First-principles data

Calculations on *(CH3)3CNH2 → *CH3C(CH2)(CH3)NH2 + *H on NH*-precovered Ru(0001), 7.9 NH* nm⁻² (1.02 nm² surface supercell) with harmonic transition-state theory on RPBE//rev-vdW-DF2 (remark: any barrier to entering the layer is left out; may be too fast, as any rise to the separated fragments isn't counted) yield a base-10 logarithm of the reaction probability per incident gas molecule at 300 °C, if not blocked by the layer of -21.7. Calculations on the reaction O-H* + SiCl4 → O-SiCl3* + HCl (first ligand exchange) on Ge(100)-(2×1), with one OH and one H on each dimer, and every OH on the same side of the row (1.28 nm² cell) with ωB97M-V//r2SCAN+rVV10 with a CCSD(T) cluster correction (remark: not checked against measurements) yield a precursor-state adsorption energy before reaction (negative = bound) of -0.46 eV, an overall reaction energy, from separated reactants to separated products of -0.74 eV, an energy change from separated reactants to products still adsorbed on the surface of -1.11 eV and a desorption energy of the gaseous product of 0.37 eV. Calculations on a Zn atom (bonded to 4 O; 2.66 Å from the defect) at interstitial H (charge -1; as H on metal; nearest metals In at 1.8 Å, Zn at 2.7 Å, In at 2.8 Å, Zn at 2.9 Å and Zn at 2.9 Å) in amorphous indium zinc oxide with an atomic In:Zn ratio of 1:5 with r²SCAN (remark: such values missed their lab check; a learned potential made the glass; usually not the lowest form at this charge; includes a lasting rearrangement of the glass) yield a zinc-67 quadrupolar coupling C_Q of -20.9 MHz and an EFG tensor asymmetry of 0.48. With r²SCAN, we obtain for an O atom (bonded to 3 Ga; 2.37 Å from the defect) at an O vacancy (charge 0; the missing O was bonded to 3 Ga; nearest metals Ga at 1.4 Å, Ga at 1.6 Å, Ga at 2.3 Å, In at 3.2 Å and In at 3.7 Å) in amorphous indium gallium oxide with an atomic In:Ga ratio of 1:2 (remark: not checked against measurements; a learned potential made the glass; includes a lasting rearrangement of the glass; with the core hole its sign may differ) an initial-state ΔBE(O 1s) vs. the O mean in the defect-free film of 0.50 eV and an initial-state oxygen 1s core-electron binding energy minus that of the same atom without the defect of 0.74 eV. With HSE, we obtain for a nearest-neighbor Ca_Ga–Va_Ga pair in β-Ga2O3 (Ga sites with 4 O ligands, mean bond length 1.84 Å, and 6 O ligands, mean bond length 2.00 Å, net spin moment 1 μB when the charge is -1 and 0 μB when it is -2) (remark: one charge is never the lowest (negative U); the carrier changes its orbital on the way; the host also self-traps holes; such barriers missed their lab check, and real ones can be far lower) a Marcus activation energy for hole capture by the defect in charge state -2 of 0.11 eV. With rev-vdW-DF2, we obtain for the band of the antisymmetric C-H stretch of CH3 bonded to N (the lower in wavenumber of 2 such; 2 modes per cell) at the reacting site after the step N-Hf(NH2)(NMe2)2* + NH3 → N-Hf(NH2)2(NMe2)* + HNMe2 (earlier: Hf(NMe2)4 binds at N-H and loses NMe2 as HNMe2, then NH3 replaces the grafted group's NMe2 with NH2, releasing HNMe2) on β-Si3N4(0001) functionalized with NH2 at 6.0/nm² and NH at 6.0/nm² (1.5 nm² supercell) (remark: not checked against measurements; the product may have lower forms) an infrared band strength per cell for out-of-plane polarisation of 110 km/mol. With G0W0@ωB97X-D3(BJ)//ωB97X-D3(BJ), we obtain for gaseous Si(SiH3)Cl2 (name: dichloro(silyl)silicon) (remark: not checked against measurements) an ionisation energy of occupied level 13, counted from the highest, degenerate levels grouped of 18.8 eV, an ionisation energy of occupied level 14, counted from the highest, degenerate levels grouped of 25.2 eV and an ionisation energy of occupied level 15, counted from the highest, degenerate levels grouped of 25.9 eV. Calculations on a nearest-neighbor O_i–Va_Al pair in Al5Mo in R-3c (vacant Al 18e position) with r²SCAN (remark: not checked against measurements) yield a formation energy above that of the most favorable O site, at the Al-rich extreme where the formation energy of a native defect falls to zero of 0.82 eV, a formation energy above that of the most favorable O site, at the Mo-rich extreme where the formation energy of a native defect falls to zero of 0.27 eV and a defect formation energy relative to the lowest-energy O site, with chemical potentials halfway between their extremes of 0.55 eV. Calculations on a near-interfacial O_i defect in a heterostructure of HfO2/SiO2 on Si0.5Ge0.5(001) epitaxially strained to Si (0.1 Å inside the amorphous SiO2 layer from interface 1, the top (001) Si0.5Ge0.5 face, coordinated by 2 Si when q = 0 and by 2 Si when q = -2) with HISS (remark: one site in one model; one charge is only metastable; the defect moves or rebonds away from this site; not converged with the cell's size; the same calculation in HSE06 missed its lab check) yield a Fermi level position above the Si0.5Ge0.5 VBM where the stable charge state changes between 0 and -1 of 2.34 eV, a Fermi level position above the Si0.5Ge0.5 VBM where the stable charge state changes between 0 and -2 of 1.76 eV and a Fermi level position above the Si0.5Ge0.5 VBM where the stable charge state changes between -1 and -2 of 1.18 eV. With HSE, we obtain for O interstitial near the amorphous HfO2/amorphous In3GaZn2O8 interface (z = 5.4 Å into a-In3GaZn2O8 (z = 0 at interface 2), nearest bonded atoms 2 O at q = +2, 2 In and 1 Zn at q = -2) (remark: one site in one model; a metastable level; the glass itself may hold the carrier; includes a wider rearrangement of the stack; the defect moves or rebonds away from this site; not converged with the cell's size; its depth differs with its charge; this method missed its lab check) a vertical charge transition level above the VBM of amorphous In3GaZn2O8 (charge -1 → -2) of 1.93 eV, an energy gained by relaxing the defect in charge state -2 from the geometry of charge state -1 of 1.00 eV, a vertical charge transition level above the VBM of amorphous In3GaZn2O8 (charge -2 → -1) of 0.18 eV, an energy gained by relaxing the defect in charge state -1 from the geometry of charge state -2 of 0.75 eV and a ΔQ between the relaxed geometries of charge states -1 and -2 of 3.2 amu^½ Å. Calculations on an O atom (bonded to 1 Ga and 3 Zn at 1.84 to 2.15 Å) in amorphous multicomponent oxide with In, Ga and Zn cations in a mole ratio of 2:1:3 (pristine structure from quench run 6) with HSE06 on r2SCAN geometries (remark: such values missed their lab check; a learned potential made the glass) yield a ¹⁷O quadrupole coupling C_Q (eQV_zz/h) of -3.27 MHz. Calculations on a surface Zr atom (bonded to 6 O, and to Br of the adsorbate; 1.5 Å below the adsorbate-free surface's top heavy atom; one of 2 alike) beside intact adsorbed HfBr4 on surface-hydroxylated m-ZrO2(-111) (4.5 OH_br/nm²) (surface concentration Γ = 0.75 nm⁻²) with r2SCAN ΔSCF on r2SCAN+rVV10 geometries (remark: its lab check passed, but had no case like this; its calibration, in a metal, may not carry over; a bond of the surface opens; less sure for a transition metal in a compound) yield a binding energy Eb of the zirconium 3d5/2 level with respect to the vacuum level of the surface without adsorbates (calibrated to one measured line) of 186.22 eV.